DFT results

compound, symmetry, method, result
Hg3ZrS2F6, P-3m1, DFT-r2SCAN, shear modulus 14.3 GPa; Young's modulus 37.5 GPa; Poisson ratio 0.31; density 6.34 g/cm³; hydrostatic bulk modulus 27.7 GPa; universal anisotropy index 1.6
monoclinic Al4CuInSe8, "C2, no. 5", DFT-r2SCAN, gap slope with pressure 79.4 meV/GPa; computed gap slope with log volume -3.34 eV; computed least direct gap slope with log volume -3.34 eV; hydrostatic bulk modulus 42.1 GPa
triclinic C31H26N2O4S2, "P1, no. 1", DFT-HSE06, computed band gap 1.70 eV
monoclinic AlCu2Sc8, "C2/m, no. 12", DFT-r2SCAN, largest spin moment within a sphere 0.21 μB
orthorhombic TeY2, "Pnma, no. 62", r²SCAN+rVV10, net moment 0.08 μB per atom
tetragonal BaGe2InPd, "I4mm, no. 107", DFT-r2SCAN, absorption of a small sphere in water (400 to 700 nm) 23 μm²/μm³; absorption of a small sphere in water (700 to 1350 nm) 5.2 μm²/μm³
rhombohedral In2Sn, "R-3m, no. 166", DFT-r2SCAN, reflectance (450 nm) 87 %; reflectance (550 nm) 86 %; reflectance (633 nm) 84 %; reflectance (650 nm) 83 %
La3Pd2Ge4, C2/m, DFT-r2SCAN, field gradient Vzz (Pd) 11.5 ×10²¹ V/m²; field gradient's asymmetry (Pd) 0.07; quadrupole coupling size (Pd) 184 MHz; highest NQR line (Pd) 55.0 MHz
rhombohedral Li3PaPu3S8, "R-3m, no. 166", DFT-r2SCAN, "sizes of spin moments (with spin-orbit coupling, Pa) 0.63 μB; sizes of spin moments (with spin-orbit coupling, Pu) 4.61 μB; net spin moment (with spin-orbit coupling) 15.50 μB per formula unit"
Tl3Cr2UTe6, C2/m, r²SCAN+rVV10, nearest neighbours (Cr–Te) 2.80 Å; nearest neighbours (U–Te) 3.06 Å; nearest neighbours (Tl–Te) 3.33 Å
KHgAs, P63/mmc, r²SCAN+rVV10, bulk modulus 32 GPa
Ru6Ga5Ge, Cmmm, DFT-r2SCAN, absorption of a small sphere in water (400 to 700 nm) 17 μm²/μm³; absorption of a small sphere in water (700 to 1350 nm) 11 μm²/μm³
orthorhombic LiNpS4Sc, "Imma, no. 74", DFT-r2SCAN, energy of formation -1.94 eV per atom
Sc2Mn5B4, Fmmm, DFT-r2SCAN, mean Bader basin volume (Sc) 10.7 Å³; mean Bader basin volume (Mn) 11.9 Å³; mean Bader basin volume (B) 11.3 Å³
monoclinic AgO7P2Pd, "C2, no. 5", DFT-r2SCAN, energy above hull 40 meV/atom; cohesive energy 4.64 eV/atom; density 4.86 g/cm³
rhombohedral Gd3CmZr4O14, "R-3m, no. 166", DFT-r2SCAN, mean Bader charge (Gd) 2.21 e; mean Bader charge (Cm) 2.16 e; mean Bader charge (Zr) 2.68 e; mean Bader charge (O) -1.39 e